- amorphous InGaZnO4 of low density (4.75 g/cm³), O atom (bonded to 3 In at 2.03 to 2.15 Å), defect-free, quenched sample 6: r²SCAN (remark: such values missed their lab check; a learned potential made the glass) C_Q(¹⁷O) 5.92 MHz, η (EFG) 0.27